According to r2SCAN, Re₂TiV (space group Fm-3m) has a magnetization M of 0.00 μ_B/atom. According to HSE06, BeS₂Sr (space group I-42d) has a magnetization M of 0.00 μ_B/atom.